{"formula": "Ag2SiTe3", "sg": "Cc, no. 9", "xc": "GW (G0W0@r²SCAN)", "computed minimum direct band gap [eV]": 1.16, "Z_VBM": 0.74, "quasiparticle weight at the conduction band minimum": 0.75, "computed SOC-corrected band gap [eV]": 1.02, "computed direct gap E_g,dir with spin-orbit coupling included [eV]": 1.02}
{"formula": "Rb2Cu2ThTe4", "sg": "C2/m", "xc": "r²SCAN+rVV10", "stiffness coefficient c11 [GPa]": 67.6, "stiffness coefficient c12 [GPa]": 10.4, "stiffness coefficient c13 [GPa]": 21.4, "stiffness coefficient c22 [GPa]": 65.1, "stiffness coefficient c23 [GPa]": 21.6, "stiffness coefficient c33 [GPa]": 47.2}